Sr6N2OF3 (C2/m) | GGA-PBEsol | density of states within about 0.4 eV of the Fermi level: 0.249 states/eV per atom
HfZr4MoN6 (P3m1), Zr-site Ta (TaZr) (site 1 of 4), 1 in 16 | HISS | density of states within about 0.4 eV of the Fermi level: 0.224 states/eV per atom
Ti3InS6 (R-3), neutral Ti interstitial, 40-atom cell | rMS-RPBEl | density of states within about 0.4 eV of the Fermi level: 0.440 states/eV per atom
Zr3TaN2 (Cmcm) | r2SCAN meta-GGA | density of states within about 0.4 eV of the Fermi level: 0.409 states/eV per atom
TaNbV2N4 (P-6m2) | vdW-DF-cx | density of states within about 0.4 eV of the Fermi level: 0.321 states/eV per atom
Zr13Re2Te12 (I4), middle pair | GGA-PBEsol | density of states within about 0.4 eV of the Fermi level: 0.563 states/eV per atom | interaction energy of the pair (negative for attraction): 0.004 eV
Ag2CuAl4 (Imm2), neutral Al vacancy (VAl) (next to 2 Ag and 10 Al), 35-atom cell | r2SCAN+D4 | density of states within about 0.4 eV of the Fermi level: 0.317 states/eV per atom
Ag2Cu3Al2 (R3m), neutral Cu vacancy (VCu) (next to 3 Al and 9 Cu), 28-atom cell | r2SCAN meta-GGA | density of states within about 0.4 eV of the Fermi level: 0.292 states/eV per atom
MnNi2Al4 (R-3m), Ni-site Ag (AgNi), 1 in 8 | DFT-LDA | density of states within about 0.4 eV of the Fermi level: 0.590 states/eV per atom | spin polarisation near the Fermi level: -43.96 % | net spin moment of the cell: 5.175 μB | largest spin moment on one atom: 1.609 μB
Se (Pm-3m) | GGA-PBEsol | density of states within about 0.4 eV of the Fermi level: 0.506 states/eV per atom
NbCoAl5 (P4/mmm) | DFT-LDA | density of states within about 0.4 eV of the Fermi level: 0.507 states/eV per atom
La5In2As (I4/mcm) | r2SCAN+SOC | density of states within about 0.4 eV of the Fermi level: 0.889 states/eV per atom
3R-LiTiS2 (R-3m) | HSE06 hybrid DFT | density of states within about 0.4 eV of the Fermi level: 0.412 states/eV per atom
MoRu6Al5 (Immm) | DFT-LDA | density of states within about 0.4 eV of the Fermi level: 0.552 states/eV per atom
MoCoRhCu (I-4m2) | GGA-PBEsol (remark: doubtful: it relaxed to a cell whose proportions differ from the given one's by over 8%) | density of states within about 0.4 eV of the Fermi level: 0.761 states/eV per atom | shear modulus (Hill average): 103.2 GPa | Young's modulus (Hill average): 274.1 GPa | energy of mixing from MoRh2Cu and MoCo2Cu in the I4/mmm structure: 18.58 meV/atom | Poisson's ratio (Hill average): 0.328 | longitudinal speed of sound in a polycrystal: 6.145 km/s
V2MoAu (P4/mmm), neutral V-on-Au antisite, 32-atom cell | r2SCAN+D3(BJ)-ATM | density of states within about 0.4 eV of the Fermi level: 1.014 states/eV per atom